formula	case	functional	remark	result
an N dangling bond (backed by two Ga and one Al) near the interface of Si3N4 on the polar faces of Al0.25Ga0.75N	0.9 Å into the Al0.25Ga0.75N from interface 2, the N face, (000-1), of Al0.25Ga0.75N against Si3N4, total charge 0, reaction: N• + H2 → N-H + H	RPBE	one path at one site in one model; the released atom ends up bonded, not free; not checked against measurements	energy of the initial state relative to the neutral dangling bond alone and H2 in the gas 0.48 eV; energy of the transition state relative to the neutral dangling bond alone and H2 in the gas 0.71 eV; energy of the final state relative to the neutral dangling bond alone and H2 in the gas -0.13 eV; reaction energy from separated reactants to separated products 0.00 eV
Si dangling bond back-bonded to two Si and one O near the HfSiO₄/Si(001) interface	0.7 Å into the Si from interface 1, the upper (001) face of Si against HfSiO4, total charge 0, reaction: Si• + H2 → Si-H + H	HSE06	one path at one site in one model; the released atom ends up bonded, not free; this method missed its lab check	energy of the initial state relative to the neutral dangling bond alone and H2 in the gas 0.20 eV; energy of the transition state relative to the neutral dangling bond alone and H2 in the gas 0.87 eV; reaction energy from separated reactants to separated products 0.99 eV
Si3≡C• dangling bond near the SiO₂/4H-SiC(11-20) interface	0.8 Å into the 4H-SiC from interface 1, total charge 0, reaction: C• + H2 → C-H + H	HISS	one path at one site in one model; the same calculation in HSE06 missed its lab check	energy of the initial state relative to the neutral dangling bond alone and H2 in the gas 0.21 eV; energy of the transition state relative to the neutral dangling bond alone and H2 in the gas 0.65 eV; energy of the final state relative to the neutral dangling bond alone and H2 in the gas 0.08 eV; reaction energy from separated reactants to separated products 0.03 eV
threefold-coordinated Ge atom with three O neighbors and a dangling bond in the vicinity of the nitrided-GeO₂/Ge(001) interface	5.1 Å into the amorphous GeO2 from interface 1, total charge 0, reaction: Ge• + H2 → Ge-H + H	HSE06	one path at one site in one model; not checked against measurements	energy of the initial state relative to the neutral dangling bond alone and H2 in the gas 0.13 eV; reaction energy from separated reactants to separated products 0.95 eV
near-interface N dangling bond with three Ga back bonds for Si₃N₄ on polar-oriented GaN	1.0 Å into the GaN from interface 2, the N face, (000-1), of GaN against Si3N4, total charge 0, reaction: among the atoms of N• + H2, a step that breaks N-Si and forms N-H and Si-N	LC-ωPBE	one path at one site in one model; the dangling bond's spin starts on another atom; not checked against measurements	energy of the initial state relative to the neutral dangling bond alone and H2 in the gas -0.41 eV; reaction energy from separated reactants to separated products 0.08 eV
an N dangling bond (backed by three Ga) near the interface of SiO2 on the polar faces of GaN	0.9 Å into the GaN from interface 2, the N face, (000-1), of GaN against SiO2, total charge 0, reaction: N• + H2 → N-H + H	r2SCAN	one path at one site in one model; not checked against measurements	energy of the initial state relative to the neutral dangling bond alone and H2 in the gas -0.01 eV; energy of the final state relative to the neutral dangling bond alone and H2 in the gas -0.36 eV; reaction energy from separated reactants to separated products -0.25 eV
unsaturated bond on a Si atom bonded to three O atoms, close to the interface of SiO₂ on Si₀.₇₅Ge₀.₂₅(110) strained to match Si	4.3 Å into the amorphous SiO2 from interface 2, total charge 0, reaction: Si• + H2 → Si-H + H	RPBE	one path at one site in one model; the reactants have a lower arrangement; the same calculation in HSE06 missed its lab check	energy of the initial state relative to the neutral dangling bond alone and H2 in the gas 0.66 eV
model 3 of the SiO₂/Si(001) interface	Si dangling bond (backed by three Si, a centre of the Pb family) near the interface, 0.9 Å into the Si from interface 1, total charge 0, reaction: Si• + H2 → Si-H + H	HSE06	one path at one site in one model; the released atom ends up bonded, not free; this method missed its lab check	energy of the initial state relative to the neutral dangling bond alone and H2 in the gas 0.12 eV; energy of the transition state relative to the neutral dangling bond alone and H2 in the gas 1.26 eV; energy of the final state relative to the neutral dangling bond alone and H2 in the gas 0.62 eV; reaction energy from separated reactants to separated products 1.09 eV
a Si dangling bond (backed by two N and one O) near the interface of Si4O5N2 on Si(001)	1.9 Å into the amorphous Si4O5N2 from interface 1, total charge 0, reaction: Si• + H2 → Si-H + H	HISS	one path at one site in one model; not checked against measurements	energy of the initial state relative to the neutral dangling bond alone and H2 in the gas -0.02 eV; energy of the transition state relative to the neutral dangling bond alone and H2 in the gas 0.60 eV; energy of the final state relative to the neutral dangling bond alone and H2 in the gas 0.35 eV; reaction energy from separated reactants to separated products 0.35 eV
threefold-coordinated Ga with a dangling bond, bonded to two Sb and one O, near the interface of Al₂O₃ on the Ga-terminated GaSb(001) surface	0.2 Å into the GaSb from interface 1, the upper cation-terminated (001) face of GaSb against Al2O3, total charge 0, reaction: Ga• + H2 → Ga-H + H	RPBE	one path at one site in one model; the released atom ends up bonded, not free; not checked against measurements	energy of the initial state relative to the neutral dangling bond alone and H2 in the gas 0.55 eV; energy of the transition state relative to the neutral dangling bond alone and H2 in the gas 1.81 eV; reaction energy from separated reactants to separated products 2.01 eV
an In dangling bond (backed by two P and one O) near the interface of HfO2 on In-terminated InP(001)	0.9 Å into the InP from interface 2, the lower cation-terminated (001) face of InP against HfO2, total charge 0, reaction: In• + H2 → In-H + H	LC-ωPBE	one path at one site in one model; the dangling bond's spin starts on another atom; the released atom ends up bonded, not free; not checked against measurements	energy of the initial state relative to the neutral dangling bond alone and H2 in the gas 0.05 eV; energy of the transition state relative to the neutral dangling bond alone and H2 in the gas 2.02 eV; energy of the final state relative to the neutral dangling bond alone and H2 in the gas 0.91 eV; reaction energy from separated reactants to separated products 1.68 eV
Ge dangling bond bonded to two Si atoms and one Ge atom near the interface between SiO₂ and fully relaxed Si₀.₅Ge₀.₅(001)	0.9 Å into the Si0.5Ge0.5 from interface 1, total charge 0, reaction: Ge• + H2 → Ge-H + H	RPBE	one path at one site in one model; the released atom ends up bonded, not free; the same calculation in HSE06 missed its lab check	energy of the initial state relative to the neutral dangling bond alone and H2 in the gas 0.20 eV; energy of the transition state relative to the neutral dangling bond alone and H2 in the gas 1.79 eV; energy of the final state relative to the neutral dangling bond alone and H2 in the gas 0.58 eV; reaction energy from separated reactants to separated products 1.50 eV
near-interface N-Ga3 dangling bond for Al₂SiO₅ on GaN(0001)	1.1 Å into the GaN from interface 2, the N face, (000-1), of GaN against Al2SiO5, total charge 0, reaction: among the atoms of N• + H2, a step that breaks N-H and forms N-H	RPBE	one path at one site in one model; not checked against measurements	energy of the initial state relative to the neutral dangling bond alone and H2 in the gas 0.70 eV; energy of the final state relative to the neutral dangling bond alone and H2 in the gas 0.69 eV; reaction energy from separated reactants to separated products 0.02 eV
Ge dangling bond back-bonded to three Ge atoms near the Al₂O₃/Ge(001) interface	0.6 Å into the Ge from interface 2, the lower (001) face of Ge against Al2O3, total charge 0, reaction: Ge• + H2 → Ge-H + H	r2SCAN	one path at one site in one model; the released atom ends up bonded, not free; an end point may not be fully relaxed; not checked against measurements	energy of the initial state relative to the neutral dangling bond alone and H2 in the gas 0.17 eV; energy of the transition state relative to the neutral dangling bond alone and H2 in the gas 1.58 eV; reaction energy from separated reactants to separated products 1.66 eV
a Ga dangling bond (backed by two As and one O) near the interface of Al2O3 on Ga-terminated GaAs(001)	0.5 Å into the GaAs from interface 2, the lower cation-terminated (001) face of GaAs against Al2O3, total charge 0, reaction: Ga• + H2 → Ga-H + H	HSE06	one path at one site in one model; the released atom ends up bonded, not free; not checked against measurements	energy of the initial state relative to the neutral dangling bond alone and H2 in the gas 0.34 eV; energy of the transition state relative to the neutral dangling bond alone and H2 in the gas 0.97 eV; energy of the final state relative to the neutral dangling bond alone and H2 in the gas 0.41 eV; reaction energy from separated reactants to separated products 1.31 eV
Si dangling bond (back-bonded to two Ge and one Si) near the HfO₂/SiO₂/Si₀.₇₅Ge₀.₂₅(001) interface with Si₀.₇₅Ge₀.₂₅ strained to Si	0.6 Å into the Si0.75Ge0.25 from interface 4, the lower (001) face of Si0.75Ge0.25 against SiO2, total charge 0, reaction: Si• + H2 → Si-H + H	r2SCAN	one path at one site in one model; the released atom ends up bonded, not free; an end point may not be fully relaxed; the same calculation in HSE06 missed its lab check	energy of the initial state relative to the neutral dangling bond alone and H2 in the gas 0.29 eV; energy of the transition state relative to the neutral dangling bond alone and H2 in the gas 1.27 eV; reaction energy from separated reactants to separated products 1.32 eV
Si DB with N_2O backbonding near the Si₂N₂O/Si(001) interface	3.4 Å into the amorphous Si2N2O from interface 2, total charge 0, reaction: Si• + H2 → Si-H + H	r2SCAN	one path at one site in one model; the released atom ends up bonded, not free; not checked against measurements	energy of the initial state relative to the neutral dangling bond alone and H2 in the gas 0.33 eV; energy of the transition state relative to the neutral dangling bond alone and H2 in the gas 1.12 eV; reaction energy from separated reactants to separated products 0.98 eV
N3≡Ga• dangling bond near the Al₂O₃/Al₀.₂₅Ga₀.₇₅N(0001) interface	0.9 Å into the Al0.25Ga0.75N from interface 1, the Ga face, (0001), of Al0.25Ga0.75N against Al2O3, total charge 0, reaction: Ga• + H2 → Ga-H + H	r2SCAN	one path at one site in one model; not checked against measurements	energy of the initial state relative to the neutral dangling bond alone and H2 in the gas 0.85 eV; energy of the transition state relative to the neutral dangling bond alone and H2 in the gas 1.48 eV; energy of the final state relative to the neutral dangling bond alone and H2 in the gas 1.41 eV; reaction energy from separated reactants to separated products 1.41 eV